Simulation summary

Within r2SCAN+rVV10, C2H6 on a distorted clean cubic TaN(100) surface (adsorbed as the whole molecule, 0.65 per square nanometre) (remark: the thin slab distorts; the surface is metastable, as it has a lower form) is found to have a shortest bond from adsorbate H to surface Ta of 2.49 Å, a largest change in C-H bond length on adsorption of 0.010 Å and a largest change in C-C bond length on adsorption of -0.001 Å.